HfAl4C4 (P6_3mc), temperature: 300 / a constant relaxation time in r²SCAN with spin-orbit coupling / Seebeck coefficient S at 300 K and zero doping -314 μV/K